DFT results

bare a-HfO2, reacted acetylacetone (enol) (split into C5H7O2 (on Hf) and H (on O)), coverage 0.84 per nm² by r²SCAN on r²SCAN+rVV10 geometries (remark: one small patch, and a learned potential made the glass; other products may be lower) => vacuum-level shift upon adsorption (vs. the adsorbate-free surface) -1.22 eV